| crystal | space group | case | functional | remark | EA [eV] | experimental value |
|---|---|---|---|---|---|---|
| In2SeS | Cm | sheet, 1 layer | PBE+D3(BJ) | doubtful | 3.76 | - |
| (010)-oriented CuInSSe surface | Cc | 4.1 Å film | optB88-vdW | - | 4.22 | - |
| In2Si2O7 | C2/m | (110) surface, 10.4 Å film | LDA | - | 5.45 | - |
| (10-10)-oriented wurtzite InN surface | - | 12.3 Å film | LDA | - | 5.25 | InN (P63mc): electron affinity = 5.8 eV (approximate) |
| (001)-oriented ZrNF surface | P2$_1$/c | 5.3 Å film | PBEsol | - | 1.51 | - |
| HgGeBr$_5$Cl | - | ultrathin sheet | LDA | doubtful | 5.63 | - |
| (10-10)-oriented CdS surface | P6$_3$/mmc | 13.2 Å film | LDA | - | 5.37 | CdS (P63mc): electron affinity = 4.5 eV |
| ZrO2 | P42/nmc | (100) surface, 16.3 Å film | PBE | - | 2.25 | ZrO2 (phase not stated): electron affinity = 2.07 eV |